Simulation summary

| compound | case | theory | remark | (+4/+3) charge transition level above the VBM of amorphous In2O3 [eV] | (+3/+2) charge transition level above the VBM of amorphous In2O3 [eV] | (+2/+1) charge transition level above the VBM of amorphous In2O3 [eV] | (+2/-1) charge transition level above the VBM of amorphous In2O3 [eV] |
|---|---|---|---|---|---|---|---|
| N replacing O near the interface of an amorphous HfO2 layer on amorphous In2O3 | at a depth of 0.6 Å in amorphous In2O3 from interface 1 | r²SCAN | one site in one model; one charge is only metastable; the glass itself may hold the carrier; includes a wider rearrangement of the stack; the same calculation in HSE06 missed its lab check | 1.42 | 1.15 | 1.65 | 1.42 |